DFT results

Ag2Nb2SeS5 [Cm] / r²SCAN (remark: doubtful: the result may have an error that comes from the set-up or the analysis) / mean distance from Se to its 3 nearest neighbours: 2.695 Å / mean distance from S to its 3 nearest neighbours: 2.539 Å
PdPtSe$_4$ [C2/m, No. 12] / r²SCAN+D3(BJ) / mean distance from Se to its 3 nearest neighbours: 2.507 Å
NbS$_3$Se$_3$W$_2$ [Cm, No. 8] / r²SCAN+D3(BJ) / mean distance from Se to its 3 nearest neighbours: 2.556 Å
Pd$_3$PtSe$_8$ [C2/m, No. 12] / r²SCAN+D3(BJ) / mean distance from Se to its 3 nearest neighbours: 2.520 Å